First-principles data

Co2PtCu(0001) slab (space group R-3m) by PET-MAD, on structures that it relaxed and DFT didn't (remark: on (0001), nearest to Pt) => dissociative adsorption energy of CH4 with fragments on neighboring sites, relaxed and evaluated with a machine-learned potential 0.18 eV
LaIrZn (space group Pnma), (210) surface by PET-MAD, on structures that it relaxed and DFT didn't (remark: on (210), nearest to Ir and La) => dissociative adsorption energy of CH4 with fragments on neighboring sites, relaxed and evaluated with a machine-learned potential 0.10 eV
ThRuIn(210) slab (space group Pnma) by PET-MAD, on structures that it relaxed and DFT didn't (remark: on (210), nearest to Ru and Th) => dissociative adsorption energy of CH4 with fragments on neighboring sites, relaxed and evaluated with a machine-learned potential -0.23 eV